DFT results

Q: What does transition-state theory on r²SCAN-D4//PBE0-D3(BJ) give for the gas-phase reaction Rh(allyl)(CO)2 + NH3 → Rh(NH2)(CO)2 + propene (remark: not checked against measurements; the saddle lies below the separated products; the barrier from the reactants' complex may be much higher)?
A: The log10(k′/s⁻¹), with k′ the pseudo-first-order rate constant at 100 Pa co-reactant and 200 °C is -3.7, the log10(k′/s⁻¹), with k′ the pseudo-first-order rate constant at 100 Pa co-reactant and 300 °C is -2.6 and the log10(k′/s⁻¹), with k′ the pseudo-first-order rate constant at 100 Pa co-reactant and 400 °C is -1.9.

Q: What does transition-state theory on r²SCAN-D4//PBE0-D3(BJ) give for the gas-phase reaction SiEt4 + NH3 → SiEt3(NH2) + C2H6 (remark: not checked against measurements; the barrier from the reactants' complex may be much higher)?
A: The log10(k′/s⁻¹), with k′ the pseudo-first-order rate constant at 100 Pa co-reactant and 200 °C is -20.9, the log10(k′/s⁻¹), with k′ the pseudo-first-order rate constant at 100 Pa co-reactant and 300 °C is -16.7 and the log10(k′/s⁻¹), with k′ the pseudo-first-order rate constant at 100 Pa co-reactant and 400 °C is -13.7.

Q: What does transition-state theory on ωB97M-V//PBE0-D3(BJ) give for the gas-phase reaction RhF3 + H2 → RhHF2 + HF (remark: not checked against measurements; unsure, as CCSD(T) disagrees; oxidative addition wasn't searched)?
A: The log10(k′/s⁻¹), with k′ the pseudo-first-order rate constant at 100 Pa co-reactant and 200 °C is 0.8, the log10(k′/s⁻¹), with k′ the pseudo-first-order rate constant at 100 Pa co-reactant and 300 °C is 1.3 and the log10(k′/s⁻¹), with k′ the pseudo-first-order rate constant at 100 Pa co-reactant and 400 °C is 1.7.

Q: What does transition-state theory on ωB97M(2)//PBE0-D3(BJ) give for the gas-phase reaction ZrCl4 + H2O → ZrCl3(OH) + HCl (remark: not checked against measurements; the barrier from the reactants' complex may be much higher)?
A: The log10(k′/s⁻¹), with k′ the pseudo-first-order rate constant at 100 Pa co-reactant and 200 °C is 1.5, the log10(k′/s⁻¹), with k′ the pseudo-first-order rate constant at 100 Pa co-reactant and 300 °C is 1.8 and the log10(k′/s⁻¹), with k′ the pseudo-first-order rate constant at 100 Pa co-reactant and 400 °C is 2.1.

Q: What does transition-state theory on ωB97M(2)//PBE0-D3(BJ) give for the gas-phase reaction Ir(EtCp)(cod) + H2O → Ir(OH)(cod) + EtCpH (cod: 1,5-cyclooctadiene) (remark: not checked against measurements; the saddle lies below the separated products; the barrier from the reactants' complex may be much higher)?
A: The log10(k′/s⁻¹), with k′ the pseudo-first-order rate constant at 100 Pa co-reactant and 200 °C is -16.8, the log10(k′/s⁻¹), with k′ the pseudo-first-order rate constant at 100 Pa co-reactant and 300 °C is -12.2 and the log10(k′/s⁻¹), with k′ the pseudo-first-order rate constant at 100 Pa co-reactant and 400 °C is -9.0.

Q: What does transition-state theory on ωB97M(2)//PBE0-D3(BJ) give for the gas-phase reaction SiH3(NMe2) + H2O → SiH2(NMe2)(OH) + H2 (remark: not checked against measurements; the barrier from the reactants' complex may be much higher)?
A: The log10(k′/s⁻¹), with k′ the pseudo-first-order rate constant at 100 Pa co-reactant and 200 °C is -12.8, the log10(k′/s⁻¹), with k′ the pseudo-first-order rate constant at 100 Pa co-reactant and 300 °C is -10.2 and the log10(k′/s⁻¹), with k′ the pseudo-first-order rate constant at 100 Pa co-reactant and 400 °C is -8.4.

Q: What does transition-state theory on ωB97M(2)//PBE0-D3(BJ) give for the gas-phase reaction Rh(EtCp)(C2H4)2 + H2 → RhH(C2H4)2 + EtCpH (remark: not checked against measurements; the saddle lies below the separated products; far from the other functionals; oxidative addition wasn't searched)?
A: The log10(k′/s⁻¹), with k′ the pseudo-first-order rate constant at 100 Pa co-reactant and 200 °C is -16.4, the log10(k′/s⁻¹), with k′ the pseudo-first-order rate constant at 100 Pa co-reactant and 300 °C is -12.9 and the log10(k′/s⁻¹), with k′ the pseudo-first-order rate constant at 100 Pa co-reactant and 400 °C is -10.4.

Task: estimate the transition-state theory on ωB97M-V//PBE0-D3(BJ) result for the gas-phase reaction P(OiPr)3 + H2O → P(OH)(OiPr)2 + iPrOH (remark: not checked against measurements; the barrier from the reactants' complex may be much higher).
Answer: log10(k′/s⁻¹), with k′ the pseudo-first-order rate constant at 100 Pa co-reactant and 200 °C -16.4, log10(k′/s⁻¹), with k′ the pseudo-first-order rate constant at 100 Pa co-reactant and 300 °C -13.2 and log10(k′/s⁻¹), with k′ the pseudo-first-order rate constant at 100 Pa co-reactant and 400 °C -11.0

Q: What does transition-state theory on PBE0-D3(BJ) give for the gas-phase reaction MoCpH(CO)3 + NH3 → MoH(NH2)(CO)3 + CpH (remark: not checked against measurements; the saddle lies below the separated products; the barrier from the reactants' complex may be much higher)?
A: The log10(k′/s⁻¹), with k′ the pseudo-first-order rate constant at 100 Pa co-reactant and 200 °C is -19.0, the log10(k′/s⁻¹), with k′ the pseudo-first-order rate constant at 100 Pa co-reactant and 300 °C is -15.3 and the log10(k′/s⁻¹), with k′ the pseudo-first-order rate constant at 100 Pa co-reactant and 400 °C is -12.7.

Q: What does transition-state theory on r²SCAN-D4//PBE0-D3(BJ) give for the gas-phase reaction NiCp2 + HF → NiCpF + CpH (remark: not checked against measurements; the saddle lies below the separated products; the barrier from the reactants' complex may be much higher)?
A: The log10(k′/s⁻¹), with k′ the pseudo-first-order rate constant at 100 Pa co-reactant and 200 °C is -1.7, the log10(k′/s⁻¹), with k′ the pseudo-first-order rate constant at 100 Pa co-reactant and 300 °C is -0.7 and the log10(k′/s⁻¹), with k′ the pseudo-first-order rate constant at 100 Pa co-reactant and 400 °C is 0.0.

Task: estimate the transition-state theory on ωB97M(2)//PBE0-D3(BJ) result for the gas-phase reaction Zr(OiPr)4 + HF → ZrF(OiPr)3 + iPrOH (remark: not checked against measurements; the reactants first form a complex; the barrier from the reactants' complex may be much higher).
Answer: log10(k′/s⁻¹), with k′ the pseudo-first-order rate constant at 100 Pa co-reactant and 200 °C 6.0, log10(k′/s⁻¹), with k′ the pseudo-first-order rate constant at 100 Pa co-reactant and 300 °C 5.2 and log10(k′/s⁻¹), with k′ the pseudo-first-order rate constant at 100 Pa co-reactant and 400 °C 4.6

Q: What does transition-state theory on r²SCAN-D4//PBE0-D3(BJ) give for the gas-phase reaction VOCl3 + H2O → VOCl2(OH) + HCl (remark: not checked against measurements; the barrier from the reactants' complex may be much higher)?
A: The log10(k′/s⁻¹), with k′ the pseudo-first-order rate constant at 100 Pa co-reactant and 200 °C is -2.3, the log10(k′/s⁻¹), with k′ the pseudo-first-order rate constant at 100 Pa co-reactant and 300 °C is -1.4 and the log10(k′/s⁻¹), with k′ the pseudo-first-order rate constant at 100 Pa co-reactant and 400 °C is -0.7.

Task: estimate the transition-state theory on PBE0-D3(BJ) result for the gas-phase reaction NiBr2 + H2 → NiHBr + HBr (remark: not checked against measurements; the saddle lies below the separated products; oxidative addition wasn't searched).
Answer: log10(k′/s⁻¹), with k′ the pseudo-first-order rate constant at 100 Pa co-reactant and 200 °C -7.3, log10(k′/s⁻¹), with k′ the pseudo-first-order rate constant at 100 Pa co-reactant and 300 °C -4.5 and log10(k′/s⁻¹), with k′ the pseudo-first-order rate constant at 100 Pa co-reactant and 400 °C -2.9

Task: estimate the transition-state theory on PBE0-D3(BJ) result for the gas-phase reaction V(OiPr)4 + NH3 → V(NH2)(OiPr)3 + iPrOH (remark: not checked against measurements; the barrier from the reactants' complex may be much higher).
Answer: log10(k′/s⁻¹), with k′ the pseudo-first-order rate constant at 100 Pa co-reactant and 200 °C -5.6, log10(k′/s⁻¹), with k′ the pseudo-first-order rate constant at 100 Pa co-reactant and 300 °C -4.3 and log10(k′/s⁻¹), with k′ the pseudo-first-order rate constant at 100 Pa co-reactant and 400 °C -3.3

Task: estimate the transition-state theory on ωB97M(2)//PBE0-D3(BJ) result for the gas-phase reaction ZrMe4 + H2O → ZrMe3(OH) + CH4 (remark: not checked against measurements; the reactants first form a complex; the barrier from the reactants' complex may be much higher).
Answer: log10(k′/s⁻¹), with k′ the pseudo-first-order rate constant at 100 Pa co-reactant and 200 °C 4.1, log10(k′/s⁻¹), with k′ the pseudo-first-order rate constant at 100 Pa co-reactant and 300 °C 3.9 and log10(k′/s⁻¹), with k′ the pseudo-first-order rate constant at 100 Pa co-reactant and 400 °C 3.8

Task: estimate the transition-state theory on ωB97M(2)//PBE0-D3(BJ) result for the gas-phase reaction TaF5 + H2O → TaF4(OH) + HF (remark: not checked against measurements; the saddle lies below the separated products; the barrier from the reactants' complex may be much higher).
Answer: log10(k′/s⁻¹), with k′ the pseudo-first-order rate constant at 100 Pa co-reactant and 200 °C 2.4, log10(k′/s⁻¹), with k′ the pseudo-first-order rate constant at 100 Pa co-reactant and 300 °C 2.5 and log10(k′/s⁻¹), with k′ the pseudo-first-order rate constant at 100 Pa co-reactant and 400 °C 2.6

Task: estimate the transition-state theory on r²SCAN-D4//PBE0-D3(BJ) result for the gas-phase reaction MoOBr3 + H2 → Mo(O)HBr2 + HBr (remark: not checked against measurements).
Answer: log10(k′/s⁻¹), with k′ the pseudo-first-order rate constant at 100 Pa co-reactant and 200 °C -8.2, log10(k′/s⁻¹), with k′ the pseudo-first-order rate constant at 100 Pa co-reactant and 300 °C -6.0 and log10(k′/s⁻¹), with k′ the pseudo-first-order rate constant at 100 Pa co-reactant and 400 °C -4.5

Task: estimate the transition-state theory on ωB97M-V//PBE0-D3(BJ) result for the gas-phase reaction InH3 + H2S → InH2(SH) + H2 (remark: not checked against measurements; the barrier from the reactants' complex may be much higher).
Answer: log10(k′/s⁻¹), with k′ the pseudo-first-order rate constant at 100 Pa co-reactant and 200 °C -0.9, log10(k′/s⁻¹), with k′ the pseudo-first-order rate constant at 100 Pa co-reactant and 300 °C 0.0 and log10(k′/s⁻¹), with k′ the pseudo-first-order rate constant at 100 Pa co-reactant and 400 °C 0.6

Q: What does transition-state theory on CCSD(T)//PBE0-D3(BJ) give for the gas-phase reaction Ge(dmap)2 + H2O → Ge(OH)(dmap) + Hdmap (dmap: 1-dimethylamino-2-propoxo) (remark: not checked against measurements; the barrier from the reactants' complex may be much higher)?
A: The log10(k′/s⁻¹), with k′ the pseudo-first-order rate constant at 100 Pa co-reactant and 200 °C is -4.9, the log10(k′/s⁻¹), with k′ the pseudo-first-order rate constant at 100 Pa co-reactant and 300 °C is -3.7 and the log10(k′/s⁻¹), with k′ the pseudo-first-order rate constant at 100 Pa co-reactant and 400 °C is -2.8.

Q: What does transition-state theory on CCSD(T)//PBE0-D3(BJ) give for the gas-phase reaction B(OEt)3 + NH3 → B(NH2)(OEt)2 + EtOH (remark: not checked against measurements; the barrier from the reactants' complex may be much higher)?
A: The log10(k′/s⁻¹), with k′ the pseudo-first-order rate constant at 100 Pa co-reactant and 200 °C is -9.7, the log10(k′/s⁻¹), with k′ the pseudo-first-order rate constant at 100 Pa co-reactant and 300 °C is -7.5 and the log10(k′/s⁻¹), with k′ the pseudo-first-order rate constant at 100 Pa co-reactant and 400 °C is -6.0.

Q: What does transition-state theory on ωB97M-V give for the gas-phase reaction SbI3 + NH3 → SbI2(NH2) + HI (remark: not checked against measurements; the saddle lies below the separated products; the barrier from the reactants' complex may be much higher)?
A: The log10(k′/s⁻¹), with k′ the pseudo-first-order rate constant at 100 Pa co-reactant and 200 °C is -5.1, the log10(k′/s⁻¹), with k′ the pseudo-first-order rate constant at 100 Pa co-reactant and 300 °C is -3.7 and the log10(k′/s⁻¹), with k′ the pseudo-first-order rate constant at 100 Pa co-reactant and 400 °C is -2.6.

Task: estimate the transition-state theory on ωB97M(2)//PBE0-D3(BJ) result for the gas-phase reaction SnMe4 + H2O → SnMe3(OH) + CH4 (remark: not checked against measurements; the barrier from the reactants' complex may be much higher).
Answer: log10(k′/s⁻¹), with k′ the pseudo-first-order rate constant at 100 Pa co-reactant and 200 °C -12.9, log10(k′/s⁻¹), with k′ the pseudo-first-order rate constant at 100 Pa co-reactant and 300 °C -10.0 and log10(k′/s⁻¹), with k′ the pseudo-first-order rate constant at 100 Pa co-reactant and 400 °C -7.9

Q: What does transition-state theory on ωB97M-V//PBE0-D3(BJ) give for the gas-phase reaction MnCp2 + HF → MnCpF + CpH (remark: not checked against measurements; a ground state's spin is unsure; the reactants first form a complex; the barrier from the reactants' complex may be much higher)?
A: The log10(k′/s⁻¹), with k′ the pseudo-first-order rate constant at 100 Pa co-reactant and 200 °C is 2.5, the log10(k′/s⁻¹), with k′ the pseudo-first-order rate constant at 100 Pa co-reactant and 300 °C is 2.4 and the log10(k′/s⁻¹), with k′ the pseudo-first-order rate constant at 100 Pa co-reactant and 400 °C is 2.4.

Q: What does transition-state theory on PBE0-D3(BJ) give for the gas-phase reaction Nb(OEt)5 + HF → NbF(OEt)4 + EtOH (remark: not checked against measurements; the reactants first form a complex; a lower saddle may have been missed; the barrier from the reactants' complex may be much higher)?
A: The log10(k′/s⁻¹), with k′ the pseudo-first-order rate constant at 100 Pa co-reactant and 200 °C is 5.5, the log10(k′/s⁻¹), with k′ the pseudo-first-order rate constant at 100 Pa co-reactant and 300 °C is 4.9 and the log10(k′/s⁻¹), with k′ the pseudo-first-order rate constant at 100 Pa co-reactant and 400 °C is 4.5.